First-principles data

monoclinic MgMn2V4O12 in #5 | r²SCAN+U | shortest V–O distance 1.65 Å | shortest Mn–O distance 2.03 Å | shortest Mg–O distance 2.07 Å